* ordered Mg0.5Cd0.5F2 [P4/mmm]: DFT-r2SCAN (remark: doubtful: it includes the strain energy of another functional's geometry) formation energy referenced to the Fm-3m phases of CdF2 and MgF2 32.60 meV/atom